C$_{10}$H$_{15}$Cl$_{2}$CrO (space group P$\bar{1}$, no. 2) was studied in r2SCAN+rVV10, where its magnetic moment equals 0.03 Bohr magnetons per atom.

Co2Pt4CuAu (space group P4mm) was studied in r2SCAN, where its magnetic moment equals 0.66 Bohr magnetons per atom.

EuYPd$_{2}$ (space group Amm2, no. 38) was studied in r2SCAN, where its magnetic moment equals 0.00 Bohr magnetons per atom.

Within r2SCAN+U, YPu2F8 (space group C2/m) is found to have a magnetic moment of 1.00 Bohr magnetons per atom.

NiSc2NpO8 (space group C2/m) was studied in r2SCAN+U, where its magnetic moment equals 0.08 Bohr magnetons per atom.

Within r2SCAN+U, CsFePO$_{4}$·6H$_{2}$O (space group Imm2, no. 44) is found to have a magnetic moment of 0.16 Bohr magnetons per atom.

Sc$_{4}$Cr$_{2}$Si$_{3}$C$_{3}$ (space group C2/c, no. 15) was studied in r2SCAN, where its magnetic moment equals 0.00 Bohr magnetons per atom.

Within r2SCAN, 6H-perovskite Ba$_{3}$YRu$_{2}$O$_{9}$ is found to have a magnetic moment of 0.00 Bohr magnetons per atom.

V$_{2}$FePd (space group P4/mmm, no. 123) was studied in r2SCAN, where its magnetic moment equals 0.00 Bohr magnetons per atom.

Sr3Rh4Bi4 (space group I-43m) was studied in r2SCAN+rVV10, where its magnetic moment equals 0.18 Bohr magnetons per atom.

Within r2SCAN, FeCoAl$_{2}$ (space group Pmma, no. 51) is found to have a magnetic moment of 0.00 Bohr magnetons per atom.

LaHfSn (space group P4/nmm, no. 129) was studied in r2SCAN, where its magnetic moment equals 0.23 Bohr magnetons per atom.

La2ScGe2 (space group Immm) was studied in r2SCAN, where its magnetic moment equals 0.00 Bohr magnetons per atom.

Y$_{3}$MgFe (space group C2/m, no. 12) was studied in r2SCAN, where its magnetic moment equals 0.00 Bohr magnetons per atom.

Gd$_{2}$Al (space group Pnma, no. 62) was studied in r2SCAN, where its magnetic moment equals 5.09 Bohr magnetons per atom.

Within r2SCAN, Pd3Pt5 (space group P4/mmm) is found to have a magnetic moment of 0.30 Bohr magnetons per atom.